Calculated properties

formula & symmetry & method & result \\
\hline
HfV$_{2}$S$_{4}$ & Pmna & DFT-r2SCAN & calculated least direct gap 0.94 eV \\
Rb$_{2}$NiPtF$_{6}$ & P4/mmm & r2SCAN linear response & magnon bandwidth by linear response 276 meV; Curie-Weiss temperature by linear response -684 K; magnon speed by linear response 76.2 km/s \\